First-principles data

[r2SCAN] 4H-SiC (space group P6₃mc) in which Tl replaces 6.25% of the C atoms (3.0×10²¹ cm⁻³), neutral dopant superlattice, h site with 4 Si nearest neighbors, lattice fixed at the undoped r2SCAN value, 3m site (remark: not checked against measurements; the structure may be peculiar to so small a cell; another form is close in energy, and other methods may prefer it): mean radius R1 of the first coordination shell of Tl = 2.361 Å, smallest interatomic separation between Tl and its nearest neighbors (NN) = 2.302 Å, largest distance from Tl to a nearest neighbor = 2.380 Å, distance of Tl from the ideal lattice position = 0.02 Å, mean nearest-neighbour distance at the substitution site in the pristine host = 1.886 Å, ⟨Δa/a⟩ expected on full cell relaxation = 2.246 %